{"compound": "indium fluoride", "space_group": "#167", "method": "r2SCAN+rVV10", "mass per unit volume [g/cm3]": 5.10, "cohesive energy of the solid [eV/atom]": 4.16, "measured": "density 4.39 g/cm³ (hexagonal, 298 K), cohesive energy 4.31 eV per atom (heats of formation)"}
{"compound": "La2SrTe4", "space_group": "#122", "method": "r2SCAN+rVV10", "mass per unit volume [g/cm3]": 6.29, "energy above the convex hull of competing phases [meV/atom]": -1, "cohesive energy of the solid [eV/atom]": 4.85}
{"compound": "Sn3Ga3La2", "space_group": "#47", "method": "r²SCAN", "mass per unit volume [g/cm3]": 7.03, "energy above the convex hull of competing phases [meV/atom]": 88, "cohesive energy of the solid [eV/atom]": 3.81, "DOS at the Fermi level [per eV per atom]": 0.46}
{"compound": "Ga4HgAs4S", "space_group": "#82", "method": "r²SCAN", "mass per unit volume [g/cm3]": 5.77, "energy above the convex hull of competing phases [meV/atom]": 62, "cohesive energy of the solid [eV/atom]": 2.99}
{"compound": "V5Se4", "space_group": "#87", "method": "GGA-PBEsol", "mass per unit volume [g/cm3]": 6.87, "energy above the convex hull of competing phases [meV/atom]": -24, "DOS at the Fermi level [per eV per atom]": 0.70}
{"compound": "V2O5", "space_group": "Cmcm", "method": "r2SCAN+U", "mass per unit volume [g/cm3]": 2.92, "energy above the convex hull of competing phases [meV/atom]": 42, "measured": "V2O5 (Pmmn): density 3.35 g/cm³ (298 K)"}
{"compound": "HgPt4Nd", "space_group": "#216", "method": "r²SCAN", "mass per unit volume [g/cm3]": 16.75, "energy above the convex hull of competing phases [meV/atom]": -84, "DOS at the Fermi level [per eV per atom]": 0.32}
{"compound": "Al5Co6Ge", "space_group": "#65", "method": "r²SCAN", "mass per unit volume [g/cm3]": 6.79, "energy above the convex hull of competing phases [meV/atom]": 9, "cohesive energy of the solid [eV/atom]": 4.64, "DOS at the Fermi level [per eV per atom]": 0.23}
{"compound": "calcium pyrosulfate", "space_group": "#14", "method": "r²SCAN", "mass per unit volume [g/cm3]": 2.24, "energy above the convex hull of competing phases [meV/atom]": -9, "cohesive energy of the solid [eV/atom]": 4.71}
{"compound": "Ga3O3N", "space_group": "#44", "method": "r2SCAN+rVV10", "mass per unit volume [g/cm3]": 6.29, "energy above the convex hull of competing phases [meV/atom]": 76, "cohesive energy of the solid [eV/atom]": 4.83}
{"compound": "SC16 gallium arsenide", "method": "r2SCAN+rVV10", "mass per unit volume [g/cm3]": 5.77, "energy above the convex hull of competing phases [meV/atom]": 150, "cohesive energy of the solid [eV/atom]": 3.34, "DOS at the Fermi level [per eV per atom]": 0.00, "measured": "GaAs (F-43m): density 5.32 g/cm³ (semi-insulating), cohesive energy 3.26 eV per atom"}
{"compound": "Pb16O15Se", "space_group": "#8", "method": "r2SCAN+rVV10", "mass per unit volume [g/cm3]": 9.31, "energy above the convex hull of competing phases [meV/atom]": 48, "cohesive energy of the solid [eV/atom]": 4.16}
{"compound": "InPtCa", "space_group": "#62", "method": "r2SCAN+rVV10", "mass per unit volume [g/cm3]": 8.78, "energy above the convex hull of competing phases [meV/atom]": -29, "cohesive energy of the solid [eV/atom]": 4.58, "DOS at the Fermi level [per eV per atom]": 0.42}
{"compound": "Ta3Dy2Ge4", "space_group": "#62", "method": "r²SCAN", "mass per unit volume [g/cm3]": 11.52, "energy above the convex hull of competing phases [meV/atom]": -62, "DOS at the Fermi level [per eV per atom]": 0.29}
{"compound": "Zr63Cu", "space_group": "Im-3m", "method": "r²SCAN", "mass per unit volume [g/cm3]": 6.55, "energy above the convex hull of competing phases [meV/atom]": 105, "cohesive energy of the solid [eV/atom]": 5.56, "DOS at the Fermi level [per eV per atom]": 1.42}
{"compound": "Ni2LaGe2", "space_group": "#139", "method": "r²SCAN", "mass per unit volume [g/cm3]": 7.69, "energy above the convex hull of competing phases [meV/atom]": -26, "cohesive energy of the solid [eV/atom]": 4.90, "DOS at the Fermi level [per eV per atom]": 0.80}
{"compound": "Ti4GaN2", "space_group": "Cmcm", "method": "r²SCAN", "mass per unit volume [g/cm3]": 5.56, "energy above the convex hull of competing phases [meV/atom]": 31, "cohesive energy of the solid [eV/atom]": 5.82, "DOS at the Fermi level [per eV per atom]": 0.43}
{"compound": "Pb31SrSe32", "space_group": "#221", "system": "NSP calculation", "method": "r2SCAN+rVV10", "mass per unit volume [g/cm3]": 8.09, "cohesive energy of the solid [eV/atom]": 3.61}
{"compound": "ScRhO3", "space_group": "Pnma", "method": "r²SCAN", "mass per unit volume [g/cm3]": 6.27, "energy above the convex hull of competing phases [meV/atom]": 22, "cohesive energy of the solid [eV/atom]": 5.95}
{"compound": "Co2MgDy2", "space_group": "#71", "method": "r²SCAN", "mass per unit volume [g/cm3]": 7.85, "energy above the convex hull of competing phases [meV/atom]": 55, "DOS at the Fermi level [per eV per atom]": 0.51}
{"compound": "Hf2(CN2)N2", "space_group": "P-3m1", "method": "r2SCAN+rVV10", "mass per unit volume [g/cm3]": 8.27, "energy above the convex hull of competing phases [meV/atom]": -36, "cohesive energy of the solid [eV/atom]": 7.09}
{"compound": "MoCoB", "space_group": "Pnma", "method": "r²SCAN", "mass per unit volume [g/cm3]": 9.11, "energy above the convex hull of competing phases [meV/atom]": 4, "cohesive energy of the solid [eV/atom]": 5.87, "DOS at the Fermi level [per eV per atom]": 0.26}
{"compound": "α-sodium molybdate", "method": "r2SCAN+rVV10", "mass per unit volume [g/cm3]": 3.73, "energy above the convex hull of competing phases [meV/atom]": -100, "cohesive energy of the solid [eV/atom]": 5.07, "measured": "density 3.5 g/cm³"}
{"compound": "PtPbTe", "space_group": "#198", "method": "r²SCAN", "mass per unit volume [g/cm3]": 11.85, "energy above the convex hull of competing phases [meV/atom]": -15, "cohesive energy of the solid [eV/atom]": 4.01, "DOS at the Fermi level [per eV per atom]": 0.19}
{"compound": "Co3Fe3Si2", "space_group": "#160", "method": "r2SCAN+rVV10", "mass per unit volume [g/cm3]": 7.72, "energy above the convex hull of competing phases [meV/atom]": -3, "cohesive energy of the solid [eV/atom]": 5.32, "DOS at the Fermi level [per eV per atom]": 0.18}
{"compound": "MoSi2-type AlAu2", "method": "r²SCAN", "mass per unit volume [g/cm3]": 14.22, "energy above the convex hull of competing phases [meV/atom]": 18, "cohesive energy of the solid [eV/atom]": 3.79, "DOS at the Fermi level [per eV per atom]": 0.22}
{"compound": "B20 cobalt monosilicide", "method": "r2SCAN+rVV10", "mass per unit volume [g/cm3]": 6.90, "energy above the convex hull of competing phases [meV/atom]": -111, "cohesive energy of the solid [eV/atom]": 5.41, "DOS at the Fermi level [per eV per atom]": 0.14, "measured": "density 6.5 g/cm³ (B20)"}
{"compound": "Sr4As3", "space_group": "Pbam", "method": "r2SCAN+rVV10", "mass per unit volume [g/cm3]": 4.50, "energy above the convex hull of competing phases [meV/atom]": -7, "cohesive energy of the solid [eV/atom]": 3.79}
{"compound": "NbAl31Sb8As24", "space_group": "R3m", "method": "r2SCAN+rVV10", "mass per unit volume [g/cm3]": 3.94, "energy above the convex hull of competing phases [meV/atom]": 70, "cohesive energy of the solid [eV/atom]": 3.87}
{"compound": "GaAg5", "space_group": "#12", "method": "r2SCAN+rVV10", "mass per unit volume [g/cm3]": 10.08, "energy above the convex hull of competing phases [meV/atom]": 16, "cohesive energy of the solid [eV/atom]": 3.15, "DOS at the Fermi level [per eV per atom]": 0.28}
{"compound": "BaLiN", "space_group": "#62", "method": "r²SCAN", "mass per unit volume [g/cm3]": 4.72, "energy above the convex hull of competing phases [meV/atom]": 34, "cohesive energy of the solid [eV/atom]": 3.32}
{"compound": "Pd8ReSe15", "space_group": "P1", "method": "r2SCAN+rVV10", "mass per unit volume [g/cm3]": 7.67, "energy above the convex hull of competing phases [meV/atom]": 186, "cohesive energy of the solid [eV/atom]": 3.67, "DOS at the Fermi level [per eV per atom]": 0.53}